Calculated properties

With rev-vdW-DF2, we obtain for the transition state for diffusion of N into the Si/Ti-terminated C54-TiSi2(131) surface (axes a < b < c, the most weakly bound atom of an adsorbed layer of 5.4 N atoms/nm² (4 per cell), with the others left on the surface, between its most stable site up to 2.15 Å deep and that 2.15 to 4.3 Å deep) a N vib. freq. (fixed host, lower of 2 modes ⊥ to path) of 334 cm-1 and a frequency ν of the stiffer of the two N vibrations perpendicular to the diffusion path, host held fixed of 823 cm-1.